r2SCAN-D4//ωB97X-D3(BJ) run on gas-phase dissociative electron attachment e⁻ + Mo(SiMe3)F5 → Mo(SiMe3)F4⁻ + F (remark: not checked against measurements; the neutral has a lower form) finished: thermodynamic threshold energy at 0 K = 1.29 eV
r2SCAN + Boltzmann transport run on Ca2Pd3Ge (R-3m) (remark: this method missed its lab check) finished: phonon-limited electrical resistivity along a at 373 K = 22.4 μΩ-cm, electron-phonon resistivity at 373 K along [001] = 11.2 μΩ-cm, phonon-limited electrical resistivity at 373 K, averaged over directions = 16.8 μΩ-cm
r2SCAN ΔSCF on r2SCAN+rVV10 geometries run on a-SiO2 functionalized with OH at 4.1 groups/nm², N atom (in C10H31N5Ta; bonded to H, 2 C and Ta) of reacted Ta(NMe2)5 (turned into C10H31N5Ta (with H from the slab, on O)), θ = 0.69 nm⁻² (remark: not checked against measurements; one small patch, and a learned potential made the glass; the surface is metastable, as it has a lower form; other products may be lower) finished: core-level N 1s binding-energy shift (relative to N bonded to 2 C and Ta in gaseous Ta(NMe2)5, the mean over its unlike such atoms) = 2.08 eV, initial-state part of the N 1s shift (relative to N bonded to 2 C and Ta in gaseous Ta(NMe2)5, the mean over its unlike such atoms) = 2.07 eV, final-state (screening) part of the N 1s shift (relative to N bonded to 2 C and Ta in gaseous Ta(NMe2)5, the mean over its unlike such atoms) = 0.01 eV
rev-vdW-DF2 run on NH3 adlayer on Si-terminated C54-TiSi2(111), cell cross-section 1.36 nm^2 (remark: the surface itself rearranges; at best metastable in rev-vdW-DF2; a forced packing, past saturation) finished: work function at a coverage of 5.1 per nm² = 2.50 eV, adsorbate Bader charge, averaged over the adlayer, at 5.1 adsorbates/nm² = -0.06 e
r2SCAN on r2SCAN+rVV10 geometries run on Mo(110)-(2×1)-O (θ = 1/2, 3-fold hollow sites), As atom (in AsH; bonded to H, and to 3 Mo of the surface) of reacted AsH3 (split into AsH (on Mo) and 2 × H (on Mo)), θ = 0.89 nm⁻² (remark: other products may be lower) finished: ground-state QTAIM charge of As = -0.02 e, final-state Bader charge of As, including the core-hole charge = -0.23 e, number of electrons gained by the adsorbate on core-hole formation from Bader analysis, which overestimates the charge transfer = 1.03
PBEsol + non-self-consistent spin-orbit coupling on rescaled r2SCAN geometries run on AlRu (Pm-3m, no. 221), unsupported 0.45-nm-thick nanosheet with (100) faces, made, 3 atomic layers thick, Al-terminated top and bottom, current in the [010] direction at 300 K (remark: not checked against measurements; run without spin, though it may be magnetic) finished: width-normalized ballistic conductance at ΔE_F = -0.2 eV = 2.73 G₀/nm, width-normalized ballistic conductance at ΔE_F = -0.1 eV = 3.20 G₀/nm, width-normalized ballistic conductance at ΔE_F = +0.1 eV = 5.01 G₀/nm, width-normalized ballistic conductance at ΔE_F = +0.2 eV = 5.11 G₀/nm
HSE06 hybrid DFT run on an N vacancy near the interface of Si4O5N2 on Si(001), 1.9 Å into the amorphous Si4O5N2 from interface 2, at a site bonded to 3 Si (remark: one site in one model; one charge is only metastable; the defect moves or rebonds away from this site; a lower state of another sort isn't counted; this method missed its lab check; includes rebonding) finished: defect level for the vertical transition from charge 0 to +1, measured from the silicon valence band edge = 0.08 eV, E_relax after vertical transition (0 → +1) = 1.73 eV, configuration-coordinate difference ΔQ between the +1 and 0 charge states = 10.8 amu^½ Å
r2SCAN with semicore states run on amorphous Ga-Zn-O with Ga:Zn = 1:2, O atom (bonded to 1 Ga and 3 Zn at 1.87 to 2.01 Å), pristine, quenched model 2 (remark: such values missed their lab check; a learned potential made the glass) finished: NQCC C_Q for ¹⁷O = 1.32 MHz
rev-vdW-DF2//r2SCAN+rVV10 run on bare W(110), (cyclopentadienyl)tris(dimethylamido)hafnium adsorbed on a full inhibitor layer of acetic acid (bound by AcOH → C2H3O2* + ½ H2; 7.4 per nm²), less one molecule per cell,, 1.48 nm² cell (remark: not checked against measurements) finished: adsorption energy for molecular (undissociated) adsorption, negative if favourable = -0.42 eV
ωB97M(2)//PBE0-D3(BJ) run on the gas-phase reaction [InMe2(OiPr)]2 → 2 InMe2(OiPr) (remark: not checked against measurements) finished: reaction enthalpy for dissociation at 298 K = 215.9 kJ mol⁻¹
scalar-relativistic ωB97M-V run on single gas-phase pair of neutral He and Ba atoms, most stable electronic state found, E = 0 for the dissociated atoms (remark: not checked against measurements) finished: interaction energy at a separation of 0.8 Å = 70.16 eV, interaction energy at a separation of 0.9 Å = 47.03 eV, interaction energy at a separation of 1 Å = 32.58 eV, interaction energy at a separation of 1.1 Å = 23.16 eV, interaction energy at a separation of 1.2 Å = 16.70 eV, interaction energy at a separation of 1.3 Å = 12.11 eV
r2SCAN-D4//ωB97X-D3(BJ) run on gaseous RuH2(CO)4, name: tetracarbonyldihydridoruthenium (remark: not checked against measurements) finished: first vertical ionization energy = 9.91 eV, adiabatic ionisation energy to the rearranged cation = 8.31 eV, EA (adiabatic) = 0.61 eV, negative-ion vertical detachment energy = 1.69 eV
rev-vdW-DF2 run on a parallel bilayer of H-MoTe2 sliding from AbA BcB to AbA CaC stacking, under a vertical pressure of 4 GPa, sites lettered from the bottom, anions in capitals (remark: the same calculation in r2SCAN+rVV10 missed its lab check; sensitive to the choice of valence shells) finished: width of a shear stacking boundary according to the Frenkel-Kontorova model = 1.99 nm
r2SCAN ΔSCF run on beta-Si3N4 (P63/m), C on N's site, charge -1, on the N site with 3 Si at 1.73 to 1.74 Å, atom: N with 3 Si at 1.71 to 1.75 Å, 2.8 Å from the defect (remark: such values missed their lab check) finished: N 1s BE shift referenced to the same crystallographic site in the pristine host = -0.78 eV, N 1s XPS chemical shift vs. the mean of all nitrogen sites in the defect-free crystal = -1.08 eV, initial-state term of ΔE_B(N 1s) (defective minus perfect crystal, same site) = -0.74 eV, final-state contribution to the N 1s core-level shift relative to the same site in the perfect crystal = -0.04 eV
PBE0-D3(BJ) on r2SCAN+rVV10 geometries run on amorphous SiO2 containing one OH for every six silicon atoms (simulated as Si36O75H6), reaction Si-OH + H2O → Si-OH + H2O of one molecule with one Si-OH bond, for a single site chosen for its low-energy transition state, bond length 1.62 Å, the Si under attack bound to 4 O and the departing O to 1 H and 1 Si at 114° to that bond (remark: the glass is a bond-switching model) finished: calculated supercell bandgap at the Γ point prior to insertion of the molecule = 8.18 eV, calculated Γ-point electronic gap of the cell in the initial state (molecule in place, not yet reacted) = 7.97 eV, calculated product-state energy gap of the cell at the Gamma point = 8.28 eV
rev-vdW-DF2 run on CH3NHCH/Ir(111) finished: shortest interfacial C–Ir bond, adsorbate C to surface Ir = 2.06 Å, shortest interfacial N–Ir bond, adsorbate N to surface Ir = 2.14 Å, intra-adsorbate C–H bond length = 1.10 Å, intra-adsorbate C–N bond length = 1.48 Å, intra-adsorbate N–H bond length = 1.03 Å
PBEsol (partly with r2SCAN force constants) + T-matrix and Boltzmann transport run on wurtzite ZnO (P63mc), As on Zn's site, charge +3, no free-carrier scattering, 1e20 defects/cm³, averaged over directions (remark: the same calculation in r2SCAN missed its lab check on dopants that give free carriers) finished: κ_lat at room temperature with the defects modeled as pure mass disorder = 46.1 W m⁻¹ K⁻¹
B2GP-PLYP-D3(BJ)//ωB97X-D3(BJ) run on gaseous CuCl2, name: copper dichloride (remark: not checked against measurements; the double hybrid and the other functionals disagree) finished: vertical electron affinity = 4.89 eV, EA (adiabatic) = 4.92 eV, negative-ion vertical detachment energy = 5.06 eV
PBE0-D3(BJ) run on gas-phase reaction AlCpCl2 → AlCl2 + Cp (remark: not checked against measurements) finished: reaction enthalpy Δ_rH at T = 298 K = 331.5 kJ mol⁻¹, reaction entropy at 298 K and 1 bar = 182 J/(mol K)
ωB97M-V//r2SCAN+rVV10 run on amorphous TiO2 with 4.1 OH per 100 Å² of surface, reaction Hf(NO3)4 → Hf(NO3)3* + NO3*, simulation cell cross-section 1.46 nm² (remark: not checked against measurements; one patch of a glass that a learned potential made) finished: reaction energy with the products still adsorbed and the surface annealed, referenced to the separated reactants = -1.68 eV
rev-vdW-DF2 run on SiH3 on Cl-precovered Rh(111) (6.0 Cl/nm²), cell cross-section 1.01 nm^2 (remark: this method missed its lab check on clean surfaces; a bond is so stretched that an adsorbate may be little more than its pieces; an adsorbed state may be short-lived) finished: formation energy w.r.t. SiH4(g) + H2(g) = -1.74 eV
rev-vdW-DF2 run on Ni in place of one Al atom in the top plane of the Al/Co-terminated CoAl(110) surface (remark: this method missed its lab check on pure metals) finished: substitutional formation energy referenced to ferromagnetic solid Ni and to solid Al = 1.83 eV, impurity segregation energy, E(this site) − E(same site type 4.1 Å deep) = 0.05 eV
DD-r2SCAN + one-dimensional multiphonon theory with HSE06 coupling run on hafnon (HfO4Si), hafnium vacancy defect, total magnetization (μB): 1 for q = +1, 0 for q = 0 (remark: the carrier changes its orbital on the way; from an extrapolated curve; near or past the s-wave limit, so it only shows fast capture; such values missed their lab check badly, and real capture can be far faster) finished: direct MPE hole capture cross section at room temperature (initial charge 0) = 2.5e-14 cm²
ωB97X-D3(BJ) run on gaseous AlCl2Br, name: bromodichloroaluminium finished: harmonic frequency 1 of 6 (lowest to highest) = 120 cm^-1, harmonic frequency 2 of 6 (lowest to highest) = 133 cm^-1, harmonic frequency 3 of 6 (lowest to highest) = 196 cm^-1, harmonic frequency 4 of 6 (lowest to highest) = 333 cm^-1, harmonic frequency 5 of 6 (lowest to highest) = 578 cm^-1, harmonic frequency 6 of 6 (lowest to highest) = 634 cm^-1
r2SCAN meta-GGA run on amorphous In-Ga-Zn oxide (In:Ga:Zn = 1:3:2), Ga atom (bonded to 5 O; 3.97 Å from the defect) at an O vacancy (charge +2; the missing O was bonded to 2 In and 1 Zn; nearest metals In at 2.2 Å, In at 2.5 Å, Zn at 2.7 Å, Ga at 3.4 Å and Ga at 3.5 Å) (remark: not checked against measurements; a learned potential made the glass; includes a lasting rearrangement of the glass; without the cell's charged background, about 0.2 eV higher per unit of positive charge; with the core hole its sign may differ) finished: initial-state ΔBE(Ga 1s) vs. the Ga mean in the defect-free film = -0.20 eV, Ga 1s BE shift (initial state only, same atom, defective minus pristine) = 0.06 eV
transition-state theory on PBEsol with r2SCAN+rVV10's prefactor run on single copper adatom on the chlorine-terminated (111) surface of silicon (one chlorine atom per top-layer atom) (remark: the same calculation in r2SCAN+rVV10 missed its lab check on barriers) finished: site-to-site jump frequency per path along the easiest direction at 25 °C = 4.5e+10 s⁻¹
r2SCAN with HSE06 band edges run on beta-CSi, substitutional sulfur on the carbon site finished: (2+/+) double donor level above the valence band = 2.01 eV, (2+/+) double donor level below the conduction band = 0.22 eV
HSE06 on r2SCAN geometries run on P42/mnm SnO2 with [S_O] = 1.7×10²¹ cm⁻³ (3.12% of O sites), periodic array of neutral dopants, at the undoped r2SCAN lattice, site symmetry m, no spin-orbit coupling (remark: not checked against measurements; another form is close in energy, and other methods may prefer it) finished: M_rms·V_cell for dopant scattering of electrons (q = 0.82 Å⁻¹, states 1.90 eV from E_c) = 5 eV Å³
r2SCAN on r2SCAN+rVV10 geometries run on organosilicate glass (SiCOH) with one methyl group to each Si (modelled as Si22C22O33H66), reaction Si-O + HBr → Si-Br + H-O of one molecule with one Si-O bond, at one 1.64 Å bond picked for a low transition state, with the attacked Si bonded to O at 1.62, O at 1.64, O at 1.65 and C at 1.84 Å, and the leaving O to 2 Si at an angle of 127° to the bond (remark: barely checked against measurements; the glass is a bond-switching model; probably about 0.2 eV too low, to judge by coupled cluster on molecules) finished: TS energy (relative to the isolated molecule and bare glass) = 1.04 eV, activation barrier ΔE‡ referenced to the molecule's most stable precursor state at the bond = 1.27 eV
r2SCAN meta-GGA run on β-Ga2O3 twin boundary with twin plane (101) finished: smallest Ga-Ga interatomic spacing = 3.04 Å, minimum Ga-O distance = 1.81 Å, smallest O-O interatomic spacing = 2.56 Å
r2SCAN+rVV10 run on amorphous Ta2O5 with 4.7 OH per 100 Å² of surface, reaction O-H* + HfI4 → O-HfI3* + HI, simulation cell cross-section 1.27 nm² (remark: not checked against measurements; one patch of a glass that a learned potential made; the slab has a lower form) finished: reaction energy before product desorption, relative to the separated reactants = -2.30 eV, E(separated products) − E(separated reactants) = -1.75 eV, desorption energy of the gaseous by-product = 0.55 eV
scalar-relativistic r2SCAN run on an isolated pair of neutral Cl and Br atoms, lowest electronic state found, spin-unrestricted finished: number of spin-up minus spin-down electrons with the atoms 0.5 Å apart = 4, number of spin-up minus spin-down electrons with the atoms 0.6 Å apart = 4, number of spin-up minus spin-down electrons with the atoms 0.7 Å apart = 4, number of spin-up minus spin-down electrons with the atoms 0.8 Å apart = 0.00, number of spin-up minus spin-down electrons with the atoms 0.9 Å apart = 0.00, number of spin-up minus spin-down electrons with the atoms 1 Å apart = 0.00